Calculated properties

Crystal, Functional, Shortest adsorbate-to-substrate C–Rh bond distance [angstrom], C-H bond length of the adsorbed species [angstrom], d(C–C) in the adsorbate [angstrom]
C2H4(ads) on Rh(100), rev-vdW-DF2, 2.13, 1.10, 1.46